Calculations on the product complex of the gas-phase ligand exchange NbF5 + AlH(CH3)2 → NbHF4 + Al(CH3)2F (singlet) with ωB97M-V//ωB97X-D3(BJ) (remark: not checked against measurements) yield an enthalpy at 298 K relative to the separated reactants of -157.4 kJ/mol.
Calculations on the reactant-side complex (gas-phase protolysis, MoCl₄ + N₂H₄ → Mo(NH₂NH)Cl₃ + HCl) (triplet) with r2SCAN-D4//ωB97X-D3(BJ) (remark: not checked against measurements) yield an enthalpy at 298 K relative to the separated reactants of -116.2 kJ/mol.
Calculations on an intermediate of the gas-phase ligand exchange HfI4 + AlH(CH3)2 → HfHI3 + Al(CH3)2I (singlet, with both the old and the new bonds) with PBE0-D3(BJ)//ωB97X-D3(BJ) (remark: not checked against measurements) yield an enthalpy at 298 K relative to the separated reactants of -105.1 kJ/mol.
Calculations on the reactant complex of the gas-phase reaction HF + Si(OCH3)(OSiH3)3 → CH3OH + SiF(OSiH3)3 (singlet; second reactant: a molecular model of a methoxy group; surface modeled: silica) with PW6B95-D3(BJ)//ωB97X-D3(BJ) (remark: not checked against measurements) yield an enthalpy at 298 K relative to the separated reactants of -33.1 kJ/mol.
With PBE0-D3(BJ)//ωB97X-D3(BJ), we obtain for the product complex of the gas-phase ligand exchange Ir(acac)(cod) + Si2H6 → IrH(cod) + CH3C(O)CHC(CH3)OSiH2SiH3 (singlet; acac: acetylacetonate, cod: 1,5-cyclooctadiene) (remark: not checked against measurements) an enthalpy at 298 K relative to the separated reactants of -94.6 kJ/mol.
Calculations on the reactant complex of the gas-phase abstraction Pt(CH3)2(cod) + CH3 → Pt(cyclo[CH2CH2CHCHCH2CHCHCH])(CH3)2 + CH4 (doublet; cod: 1,5-cyclooctadiene) with r2SCAN-D4//ωB97X-D3(BJ) (remark: not checked against measurements) yield an enthalpy at 298 K relative to the separated reactants of -29.0 kJ/mol.
With ωB97M-V//ωB97X-D3(BJ), we obtain for the product complex of the gas-phase ligand exchange Pt(MeCp)(CH3)3 + AlCl3 → Pt(MeCp)(CH3)2Cl + Al(CH3)Cl2 (singlet) (remark: not checked against measurements) an enthalpy at 298 K relative to the separated reactants of -64.3 kJ/mol.
Calculations on the reactant complex of the gas-phase oxidative addition Ir(acac)(CO) + CH3CH2I → Ir(C2H5)(acac)I(CO) (singlet; acac: acetylacetonate) with PW6B95-D3(BJ)//ωB97X-D3(BJ) (remark: not checked against measurements) yield an enthalpy at 298 K relative to the separated reactants of -146.5 kJ/mol.
Calculations on the reactant complex of the gas-phase reaction MoH2Cp2 + Si(OH)(NH2)3 → MoH2(OSi(NH2)3)Cp + CpH (singlet; second reactant: a molecular model of a silanol on nitride; surface modeled: silicon nitride) with ωB97M-V//ωB97X-D3(BJ) (remark: not checked against measurements) yield an enthalpy at 298 K relative to the separated reactants of -36.9 kJ/mol.
Calculations on the reactant complex of the gas-phase protolysis AlCl3 + (CH3)3CNH2 → Al((CH3)3CNH)Cl2 + HCl (singlet) with r2SCAN-D4//ωB97X-D3(BJ) (remark: not checked against measurements) yield an enthalpy at 298 K relative to the separated reactants of -173.2 kJ/mol.
Calculations on the product complex of the vapor-phase ligand redistribution In(CH₃)₃ + AlCl₃ → In(CH₃)₂Cl + Al(CH₃)Cl₂ (singlet) with PBE0-D3(BJ)//ωB97X-D3(BJ) (remark: not checked against measurements) yield an enthalpy at 298 K relative to the separated reactants of -169.6 kJ/mol.
Calculations on the reactant complex of the gas-phase protolysis CuCl + HI → CuI + HCl (singlet) with r2SCAN-D4//ωB97X-D3(BJ) (remark: not checked against measurements) yield an enthalpy at 298 K relative to the separated reactants of -113.4 kJ/mol.
Calculations on the reactant complex of the gas-phase oxidative addition Ru(C2H5)Cp(CO) + HCl → RuH(C2H5)CpCl(CO) (singlet) with PBE0-D3(BJ)//ωB97X-D3(BJ) (remark: not checked against measurements) yield an enthalpy at 298 K relative to the separated reactants of -30.7 kJ/mol.
With PBE0-D3(BJ)//ωB97X-D3(BJ), we obtain for an intermediate formed when HfF₄ undergoes gas-phase ligand exchange with Al(C₂H₅)₃ to yield Hf(C₂H₅)F₃ and Al(C₂H₅)₂F (singlet, with both the old and the new bonds) (remark: not checked against measurements) an enthalpy at 298 K relative to the separated reactants of -100.3 kJ/mol.
Calculations on the entrance complex for the HfCl₃ + CH₃Cl abstraction channel of the gas-phase HfCl₄ + CH₃ reaction (doublet) with PW6B95-D3(BJ)//ωB97X-D3(BJ) (remark: not checked against measurements; strong spin-orbit coupling is left out) yield an enthalpy at 298 K relative to the separated reactants of -19.8 kJ/mol.
With ωB97M-V//ωB97X-D3(BJ), we obtain for the complex of MoO₂F₂ with atomic hydrogen that precedes the gas-phase abstraction yielding MoO₂F and HF (doublet) (remark: not checked against measurements) an enthalpy at 298 K relative to the separated reactants of 1.7 kJ/mol.
Calculations on the reactant complex of the gas-phase reaction Ru(EtCp)(dmpd) + C6H5OH → Ru(OC6H5)(EtCp) + Hdmpd (singlet; second reactant: a molecular model of a phenolic hydroxyl; surface modeled: an oxidised carbon mask, or a resist; Hdmpd: 2,4-dimethyl-1,3-pentadiene, dmpd: 2,4-dimethylpentadienyl) with PW6B95-D3(BJ)//ωB97X-D3(BJ) (remark: not checked against measurements) yield an enthalpy at 298 K relative to the separated reactants of -40.0 kJ/mol.
With ωB97M-V//ωB97X-D3(BJ), we obtain for the reactant complex of the gas-phase addition MoO2Br2 + NH3 → Mo(NH2O)(OH)Br2 (singlet) (remark: not checked against measurements) an enthalpy at 298 K relative to the separated reactants of -65.9 kJ/mol.
With ωB97M-V//ωB97X-D3(BJ), we obtain for the reactant complex of the gas-phase protolysis TiF4 + H2O2 → Ti(OOH)F3 + HF (singlet) (remark: not checked against measurements) an enthalpy at 298 K relative to the separated reactants of -45.7 kJ/mol.
Calculations on the reactant complex of the gas-phase ligand exchange Ru(dmpd)2 + AlH3 → RuH(dmpd) + AlH2(dmpd) (singlet; dmpd: 2,4-dimethylpentadienyl) with ωB97M-V//ωB97X-D3(BJ) (remark: not checked against measurements) yield an enthalpy at 298 K relative to the separated reactants of -56.0 kJ/mol.
Calculations on the pre-reaction complex of the gas-phase reaction HfI₄ + Si(O)(OSiH₃)₂ → Hf(OSiI(OSiH₃)₂)I3 (singlet; second reactant: a molecular model of a silanone, which is an Si=O; surface modeled: silica) with r2SCAN-D4//ωB97X-D3(BJ) (remark: not checked against measurements) yield an enthalpy at 298 K relative to the separated reactants of -76.9 kJ/mol.
With PBE0-D3(BJ)//ωB97X-D3(BJ), we obtain for the product complex of the gas-phase silylation Ir(MeCp)(cod) + SiH4 → Ir(SiH3)(cod) + MeCpH (singlet; MeCpH: 1-methylcyclopentadiene, cod: 1,5-cyclooctadiene) (remark: not checked against measurements) an enthalpy at 298 K relative to the separated reactants of -23.3 kJ/mol.
With PW6B95-D3(BJ)//ωB97X-D3(BJ), we obtain for the pre-reactive complex for the oxidative addition reaction RuCl₄ + NH₃ → RuH(NH₂)Cl₄ in the gas phase (singlet) (remark: not checked against measurements; a ground state's spin is unsure) an enthalpy at 298 K relative to the separated reactants of -104.0 kJ/mol.
With PW6B95-D3(BJ)//ωB97X-D3(BJ), we obtain for an intermediate formed when TiCl₄ undergoes gas-phase ligand exchange with AlH₃ to yield TiHCl₃ and AlH₂Cl (singlet, with both the old and the new bonds) (remark: not checked against measurements) an enthalpy at 298 K relative to the separated reactants of -79.8 kJ/mol.